r2SCAN meta-GGA run on LaAsO4 [I41/amd] finished: magnetic moment = 0.00 μB/atom